First-principles data

compound  case  functional  remark  energy difference from the polar Pca2_1 film, E − E_film(Pca2_1) [meV per formula unit]
Y-doped antipolar orthorhombic Pbca ZrO2 with 6.25% Y on the cation sites and 1.56% charge-compensating O vacancies on the O sites  in-plane lattice fixed to the polar phase's (001) plane at -2% biaxial strain, most stable orientation of this phase, one Zr30Y2O63 special quasirandom structure  DFT (LDA)  not checked against measurements  -39.4
La-doped monoclinic Hf0.5Zr0.5O2 (P21/c) with La on 6.25% of cation sites and charge-compensating vacancies on 1.56% of O sites  in-plane lattice fixed to the polar phase's (001) plane at +2% biaxial strain, most stable orientation of this phase, one Hf15Zr15La2O63 special quasirandom structure  r²SCAN+rVV10  not checked against measurements  -36.2
Si-doped antipolar orthorhombic Pbca ZrO2 with 6.25% of the cation sites occupied by Si  in-plane lattice fixed to the polar phase's (001) plane at -1% biaxial strain, most stable orientation of this phase, one Zr30Si2O64 special quasirandom structure  HSE06 on r²SCAN+rVV10 geometries  not checked against measurements  32.4
vacancy-compensated Ba-doped Pca2₁ HfO2, Ba on 3.12% of cation sites and vacancies on 1.56% of O sites  in-plane lattice fixed to the polar phase's (001) plane at -3% biaxial strain, most stable orientation of this phase, one Hf31BaO63 special quasirandom structure  HSE06 on r²SCAN+rVV10 geometries  not checked against measurements  -72.0
polar orthorhombic (Pca21) ZrO2 with Gd on 6.25% of the cation sites and compensating vacancies on 1.56% of the O sites  clamped to the polar phase's (111) plane at +2% biaxial strain, in its own lowest orientation, one quasi-random Zr30Gd2O63 cell  DFT (LDA)  not checked against measurements  0.0
noncentrosymmetric orthorhombic Pca2₁ polymorph of Hf0.5Zr0.5O2  in-plane lattice fixed to the polar phase's (111) plane at -3% biaxial strain, most stable orientation of this phase, one Hf16Zr16O64 special quasirandom structure  DFT (LDA)  not checked against measurements  -0.7
Mg-doped antipolar orthorhombic Pbca Hf0.5Zr0.5O2 with 3.12% Mg on the cation sites and 1.56% charge-compensating O vacancies on the O sites  in-plane lattice fixed to the polar phase's (001) plane at -1% biaxial strain, most stable orientation of this phase, one Zr16Hf15MgO63 special quasirandom structure  DFT-r2SCAN  not checked against measurements  -15.5
Al-doped antipolar orthorhombic Pbca ZrO2 with 6.25% Al on the cation sites and 1.56% charge-compensating O vacancies on the O sites  in-plane lattice fixed to the polar phase's (001) plane at +1% biaxial strain, most stable orientation of this phase, one Zr30Al2O63 special quasirandom structure  r²SCAN+rVV10  not checked against measurements  8.1